We ran SevenNet-0 (machine-learned potential) on Co4Sb4SeS3 (space group R3, #146) (remark: without LO-TO splitting) and found that its highest Γ-point phonon frequency is 238 cm-1. When InGe2Te3 (space group Immm, #71) is calculated with PBEsol (remark: without LO-TO splitting), the highest Γ-point phonon frequency is 140 cm-1. When C14H20MnN2S10 (space group P-1, #2) is calculated with HSE06+D3(BJ) (remark: without LO-TO splitting), the highest Γ-point phonon frequency is 3247 cm-1. We ran PET-OMat-S (machine-learned potential) on Al5YAs5Se (space group P1, #1) (remark: without LO-TO splitting) and found that its highest Γ-point phonon frequency is 312 cm-1. When La2AgAuSn4 (space group Amm2) is calculated with PBEsol (remark: without LO-TO splitting), the highest Γ-point phonon frequency is 161 cm-1. When Bi2Ti6O (space group C2/m, #12) is calculated with PBEsol (remark: without LO-TO splitting), the highest Γ-point phonon frequency is 491 cm-1. When double perovskite NbCoSr2O6 (space group Fm-3m, #225) is calculated with PET-OMat-S (machine-learned potential) (remark: without LO-TO splitting), the highest Γ-point phonon frequency is 795 cm-1. We ran r²SCAN on Bi2AgCa (space group P4/nmm, #129) (remark: without LO-TO splitting) and found that its highest Γ-point phonon frequency is 156 cm-1. We ran MACE-MPA-0+D3(BJ) (machine-learned potential) on NpO2F2 (space group R-3m, #166) (+3% axial strain along [11-20] at fixed cross-section) (remark: without LO-TO splitting) and found that its highest Γ-point phonon frequency is 945 cm-1. We ran MACE-MPA-0+D3(BJ) (machine-learned potential) on LiRbTeBr4Cl2 (space group C2, #5) (remark: without LO-TO splitting) and found that its highest Γ-point phonon frequency is 276 cm-1. We ran EAM (force field) on Ni2Pt3Fe2 (space group Cm, #8) (remark: without LO-TO splitting) and found that its highest Γ-point phonon frequency is 284 cm-1. We ran MACE-MPA-0 (machine-learned potential) on Ni2Ir5Si2Ge2 (space group P3m1, #156) (remark: without LO-TO splitting) and found that its highest Γ-point phonon frequency is 355 cm-1. We ran PET-OMat-S (machine-learned potential) on Co5AlSi4 (space group P4/mmm) (remark: without LO-TO splitting) and found that its highest Γ-point phonon frequency is 365 cm-1. When Co2V (space group Immm, #71) is calculated with r²SCAN (remark: doubtful; without LO-TO splitting), the highest Γ-point phonon frequency is 294 cm-1. When AlGaIr4Mn2 (space group P4/mmm, #123) is calculated with PBEsol (remark: without LO-TO splitting), the highest Γ-point phonon frequency is 351 cm-1. When Sr4Pd3Sn (space group Pmm2) is calculated with PET-OMat-S (machine-learned potential) (remark: without LO-TO splitting), the highest Γ-point phonon frequency is 161 cm-1.